DFT results

MeOH adsorbed on amorphous SiO2 with 2.1 OSiMe3 and 2.1 OH per nm², coverage 0.69 per nm², intact by RPBE-D3//r2SCAN+rVV10 (remark: not checked against measurements; distant slab atoms move, so it may depend on the cell's size; one small patch, and a learned potential made the glass; the surface is metastable, as it has a lower form) => adsorption energy (negative if bound) -0.63 eV